When NiTa3S6 in P6322 is calculated with r2SCAN+rVV10, the formation energy is -1.17 eV atom⁻¹. We ran r²SCAN on Ba2GeP4 in I-42d and found that its formation energy is -0.87 eV atom⁻¹. We ran GGA-PBE on KUCu2P2 in P-3m1 and found that its formation energy is -0.51 eV atom⁻¹. When PaSiN3 in Pnma is calculated with r²SCAN, the formation energy is -1.37 eV atom⁻¹.